| Crystal | Space group | Functional | Metalens zone efficiency at 365 nm [%] |
|---|---|---|---|
| HfTiO4 | Pca21 | Meep, on r2SCAN with the gap of HSE06 | 84 |
| CaTaNbO6 | Pna21 | Meep, on r2SCAN with the gap of HSE06 | 76 |